A C atom (in a molecule with no bond to the surface; bonded to 3 H and Si) of intact adsorbed SiMe(OMe)3 on α-cristobalite SiO2(101) surface with 4.9 single silanol groups per nm² (coverage 0.61 per nm²) was studied in HSE06 ΔSCF on r²SCAN+rVV10 geometries (remark: not checked against measurements), where its core-level C 1s binding-energy shift (relative to C bonded to 3 H and Si in gaseous SiMe(OMe)3) equals 0.83 eV.